DFT (r2SCAN) predicts that a free-standing 0.67 nm thick (110) film of Rh (Fm-3m) (5 atomic layers, with 9.8 H atoms/nm² adsorbed in an ordered layer on the top face, 300 K, current along [1-10]) (remark: not checked against measurements; magnetic here, unlike the bulk, perhaps spuriously; functionals differ widely on its moments) has a conductance per unit width in the ballistic limit of 12.8 G₀/nm, a ballistic conductance normalised to cross-sectional area of 1.48 ×10¹⁵ S/m², a ballistic G/A as a fraction of the bulk value of 0.638, a CRTA conductivity divided by the bulk value at identical τ of 0.477, a majority-spin fraction of the ballistic conductance of 55 % and a ballistic conductance normalized to the clean-film value in the same crystallographic direction of 0.955.
PBEsol + non-self-consistent spin-orbit coupling on rescaled r²SCAN geometries predicts that a freestanding (110) thin film (t = 1.77 nm) of Ir (iridium) (Fm3̄m) (conduction along [11̄0] at 300 K, 13 atomic planes thick) (remark: not checked against measurements) has a ballistic Landauer conductance per unit width at μ − EF = -0.2 eV of 30.6 G₀/nm, a ballistic Landauer conductance per unit width at μ − EF = -0.1 eV of 30.1 G₀/nm, a ballistic Landauer conductance per unit width at μ − EF = +0.1 eV of 31.0 G₀/nm and a ballistic Landauer conductance per unit width at μ − EF = +0.2 eV of 31.3 G₀/nm.
DFT (r2SCAN) predicts that a freestanding (100) thin film (t = 0.75 nm) of RuAl (ruthenium aluminide) (Pm3̄m) (5 atomic layers thick, Al-terminated top and bottom, top side covered with 5.6 ordered O adatoms per nm², current in the [010] direction at 300 K) (remark: not checked against measurements) has a ballistic Landauer conductance per unit width at μ − EF = -0.2 eV of 5.45 G₀/nm, a ballistic Landauer conductance per unit width at μ − EF = -0.1 eV of 5.68 G₀/nm, a ballistic Landauer conductance per unit width at μ − EF = +0.1 eV of 4.56 G₀/nm and a ballistic Landauer conductance per unit width at μ − EF = +0.2 eV of 3.91 G₀/nm.
PBEsol + non-self-consistent spin-orbit coupling on rescaled r²SCAN geometries predicts that a freestanding (0001) thin film (t = 3.98 nm) of MoP (molybdenum phosphide) (P6̄m2) (25-atomic-layer slab, Mo termination on both surfaces, 300 K, current ∥ [112̄0]) (remark: not checked against measurements) has a conductance per unit width in the ballistic limit of 30.7 G₀/nm, a ballistic conductance normalised to cross-sectional area of 0.603 ×10¹⁵ S/m², a ballistic G/A as a fraction of the bulk value of 0.962 and a CRTA conductivity divided by the bulk value at identical τ of 0.729.
DFT (r2SCAN) gives a free-standing 4.05 nm thick (110) film of Cu (Fm-3m) (32 atomic layers, 300 K, current along [1-10]) (remark: not checked against measurements) a ballistic Landauer conductance per unit width at μ − EF = -0.2 eV of 59.5 G₀/nm, a ballistic Landauer conductance per unit width at μ − EF = -0.1 eV of 59.4 G₀/nm, a ballistic Landauer conductance per unit width at μ − EF = +0.1 eV of 60.9 G₀/nm and a ballistic Landauer conductance per unit width at μ − EF = +0.2 eV of 61.5 G₀/nm.
PBEsol on rescaled r²SCAN geometries predicts that a freestanding (010) thin film (t = 0.67 nm) of NiSi (nickel monosilicide) (Pnma) (4-atomic-layer slab, ordered F adsorption on the top side at a coverage of 3.5 × 10¹⁴ atoms/cm², conduction along [100] at 300 K) (remark: not checked against measurements) has a ballistic Landauer conductance per unit width at μ − EF = -0.2 eV of 3.55 G₀/nm, a ballistic Landauer conductance per unit width at μ − EF = -0.1 eV of 3.83 G₀/nm, a ballistic Landauer conductance per unit width at μ − EF = +0.1 eV of 5.16 G₀/nm and a ballistic Landauer conductance per unit width at μ − EF = +0.2 eV of 5.35 G₀/nm.
RPBE on rescaled r²SCAN geometries gives a free-standing 3.07 nm thick (111) film of Al3Sc (Pm-3m) (13 atomic layers, with 3.5 N atoms/nm² adsorbed in an ordered layer on the top face, 300 K, current along [1-21]) (remark: not checked against measurements) a conductance per unit width in the ballistic limit of 13.6 G₀/nm, a ballistic conductance normalised to cross-sectional area of 0.341 ×10¹⁵ S/m², a ballistic G/A as a fraction of the bulk value of 0.612, a CRTA conductivity divided by the bulk value at identical τ of 0.427 and a ballistic conductance normalized to the clean-film value in the same crystallographic direction of 0.933.
RPBE on rescaled r²SCAN geometries predicts that a free-standing 1.78 nm thick (110) film of Mo (Im-3m) (8 atomic layers, with 7.1 N atoms/nm² adsorbed in an ordered layer on the top face, 300 K, current along [1-1-1]) (remark: not checked against measurements) has a ballistic Landauer conductance per unit width at μ − EF = -0.2 eV of 22.5 G₀/nm, a ballistic Landauer conductance per unit width at μ − EF = -0.1 eV of 22.6 G₀/nm, a ballistic Landauer conductance per unit width at μ − EF = +0.1 eV of 22.6 G₀/nm and a ballistic Landauer conductance per unit width at μ − EF = +0.2 eV of 24.3 G₀/nm.
RPBE on rescaled r²SCAN geometries predicts that a freestanding (100) thin film (t = 1.29 nm) of NiAl (nickel monoaluminide) (Pm3̄m) (9 atomic layers thick, Al-terminated top and bottom, top side covered with 6.1 ordered H adatoms per nm², current in the [011] direction at 300 K) (remark: not checked against measurements) has a ballistic Landauer conductance per unit width at μ − EF = -0.2 eV of 15.1 G₀/nm, a ballistic Landauer conductance per unit width at μ − EF = -0.1 eV of 15.2 G₀/nm, a ballistic Landauer conductance per unit width at μ − EF = +0.1 eV of 14.6 G₀/nm and a ballistic Landauer conductance per unit width at μ − EF = +0.2 eV of 14.2 G₀/nm.
PBEsol on rescaled r²SCAN geometries gives a free-standing 1.84 nm thick (110) film of CuAl2 (I4/mcm) (17 atomic layers, both faces Al-terminated and cut 1.35 Å above the next Al layer, with 4.9 N atoms/nm² adsorbed in an ordered layer on the top face, 300 K, current along [001]) (remark: not checked against measurements) a ballistic Landauer conductance per unit width at μ − EF = -0.2 eV of 15.0 G₀/nm, a ballistic Landauer conductance per unit width at μ − EF = -0.1 eV of 15.3 G₀/nm, a ballistic Landauer conductance per unit width at μ − EF = +0.1 eV of 14.7 G₀/nm and a ballistic Landauer conductance per unit width at μ − EF = +0.2 eV of 14.2 G₀/nm.
RPBE on rescaled r²SCAN geometries predicts that a freestanding (0001) thin film (t = 1.51 nm) of Os (osmium) (P6₃/mmc) (conduction along [11̄00] at 300 K, 7 atomic planes thick) (remark: not checked against measurements) has a conductance per unit width in the ballistic limit of 26.4 G₀/nm, a ballistic conductance normalised to cross-sectional area of 1.34 ×10¹⁵ S/m², a ballistic G/A as a fraction of the bulk value of 1.20 and a CRTA conductivity divided by the bulk value at identical τ of 1.01.